iron(III) tantalate (#13) by r²SCAN+U -> net magnetic moment μ 0.00 μ_B/atom
Tl2Ta3HS6 (P63/mcm) by r2SCAN meta-GGA -> net magnetic moment μ 0.00 μ_B/atom
NaMo6Sb2 (I4/mmm) by r2SCAN meta-GGA -> net magnetic moment μ 0.00 μ_B/atom
Bi3 O36 Sc1 Ta12 (#6) by r²SCANh -> net magnetic moment μ 0.00 μ_B/atom
K1 Mg2 O24 Si8 V4 (#12) by r2SCAN meta-GGA -> net magnetic moment μ 0.00 μ_B/atom
Hf1 Ta1 (#65) by r2SCAN meta-GGA -> net magnetic moment μ 0.00 μ_B/atom
Bi1 Cu1 S1 (#62) by revTPSS -> net magnetic moment μ 0.00 μ_B/atom
Fe3 H2 O12 Si4 (#1) by r²SCAN+U+rVV10 (remark: the magnetic order is undecided) -> net magnetic moment μ 0.57 μ_B/atom
Hf1 Ra1 Se3 (#194) by r2SCAN meta-GGA -> net magnetic moment μ 0.00 μ_B/atom
Co2 Mn1 S4 (#227) by r2SCAN meta-GGA -> net magnetic moment μ 0.00 μ_B/atom
tetragonal chromium monoboride (#141) by r2SCAN meta-GGA (remark: the magnetic order is undecided) -> net magnetic moment μ 0.00 μ_B/atom
PbBi2S4 (R-3m) by r²SCAN+rVV10 -> net magnetic moment μ 0.00 μ_B/atom
Ag2 Hg1 Se4 Si1 (#82) by r²SCAN+rVV10 -> net magnetic moment μ 0.00 μ_B/atom
La7 Tl1 (#225) by r2SCAN meta-GGA -> net magnetic moment μ 0.00 μ_B/atom
Al2 As4 Ge1 Mg1 (#31) by r²SCAN+rVV10 -> net magnetic moment μ 0.00 μ_B/atom
ScAu2Ga (P4/mmm) by r2SCAN meta-GGA -> net magnetic moment μ 0.00 μ_B/atom